Calculations on the magnesium beryllium tin phosphide MgBeSn₂P₄ (space group I-4) (300 K) with r2SCAN yield an a-axis lattice thermal conductivity of a single 100 nm grain of 7.3 W/mK, a lattice thermal conductivity κL of an individual 100 nm crystallite along the b axis of 7.3 W/mK and a c-axis κph within one 100 nm crystallite of 6.6 W/mK.
Calculations on the yttrium manganese telluride YMnTe₃ (space group P2₁/m) (300 K) with r2SCAN+rVV10 (remark: metallic, and in good metals electrons carry most of the heat; the lattice part leaves out scattering by electrons, so may be too high) yield an a-axis lattice thermal conductivity of a single 100 nm grain of 0.70 W/mK, a lattice thermal conductivity κL of an individual 100 nm crystallite along the b axis of 1.4 W/mK and a c-axis κph within one 100 nm crystallite of 1.1 W/mK.